GGA-PBEsol run on TaNbC2 (space group P-6), -3% biaxial strain in the (10-10) plane finished: average volume per atom = 11.7 Å^3/atom